DFT results

[MACE-MPA-0 (machine-learned potential)] HfV3O8 in Pmmm, +1.5% biaxial strain in the (001) plane: energy relative to the unstrained cell = 7.447 meV/atom, mean in-plane stress, positive in tension = 7.024 GPa
[PBE] zinc-blende CdSe in F-43m, +3% uniaxial strain along [001], other dimensions held: energy relative to the unstrained cell = 3.986 meV/atom, uniaxial stress, positive in tension = 1.655 GPa